Ag3NO4 (space group P-43m); optPBE-vdW; DOS within ~0.2 eV of EF 0.112 states/eV per atom; Voigt–Reuss–Hill shear modulus 7.40 GPa; aggregate Young's modulus Y (VRH) 21.56 GPa; C11 108.3 GPa; C12 68.62 GPa; C44 3.27 GPa
BOSbV (space group #129), constrained to the VBAsO lattice; MS2; DOS within ~0.2 eV of EF 0.443 states/eV per atom; spin polarization near the Fermi level 36.04 %; largest on-site spin moment 2.061 μ_B
Bi₂GaIn₃P₂ (space group #38), constrained to the In₃GaP₂Sb₂ lattice; DFT-PBEsol; DOS within ~0.2 eV of EF 0.079 states/eV per atom
Au7Co (space group Fm-3m), on the lattice of Ir7Co; DFT-HSE06; DOS within ~0.2 eV of EF 0.254 states/eV per atom; spin polarization near the Fermi level -6.36 %; C11 458.0 GPa; C12 402.7 GPa; C44 108.7 GPa; largest on-site spin moment 2.011 μ_B
Ba₂InMg₄Sn₃ (space group #115); DFT-r2SCAN; DOS within ~0.2 eV of EF 0.314 states/eV per atom
Cu₃TaTi₂ (space group #65), constrained to the Ti₂TaAl₃ lattice; DFT-PBEsol; DOS within ~0.2 eV of EF 1.048 states/eV per atom
NbW5Mo (space group Fmm2), +2% biaxial strain in the (010) plane, other dimensions held; DFT-HSE06; DOS within ~0.2 eV of EF 0.337 states/eV per atom
CrVHfN3 (space group P3m1); DFT-PBEsol; DOS within ~0.2 eV of EF 0.467 states/eV per atom; spin polarization near the Fermi level -0.65 %; Voigt–Reuss–Hill shear modulus 159.3 GPa; aggregate Young's modulus Y (VRH) 400.1 GPa; C11 502.2 GPa; C12 167.3 GPa